DFT results

compound & space group & system & theory & remark & result \\
\hline
tetragonal CoPd$_{3}$Ni$_{4}$ & #139 & (100)-oriented surface, t$_{film}$ = 7.4 Å & DFT (PBEsol) & - & density of states within about 0.2 eV of the Fermi level 1.454 states/eV per atom; spin polarisation near the Fermi level -73.15 %; largest spin moment on one atom 2.026 μB \\
tetragonal Hf$_{2}$IrRhAs$_{2}$ & #115 & - & DFT (r2SCAN) & - & volume 18.6 Å³/atom \\
monoclinic SrCa$_{2}$Cu$_{2}$ & #9 & neutral Cu-on-Ca antisite (CuCa) (3-fold site), pure-element reservoirs, 30-atom supercell & vdW-DF2 & doubtful: it includes the strain energy of another functional's geometry & formation energy 0.65 eV \\
rhombohedral Ta$_{5}$Mo$_{2}$ & #166 & - & DFT (r2SCAN) & - & formation energy -0.12 eV/atom \\